DFT results

Crystal; Symmetry; Method; Remark; ΔE_mix vs. R3 In2PbI6 and R3 In2PbCl6 [meV atom⁻¹]
In2PbI5Cl; P1; LDA; doubtful: it includes the strain energy of another functional's geometry; 13.23